With HSE06+D3, we obtain for CIN [R3m] (at 4 GPa) an average volume per atom of 20.7 Å³ per atom. With DFT (PBEsol), we obtain for Nb4W5 [C2/m] an average volume per atom of 16.4 Å³ per atom.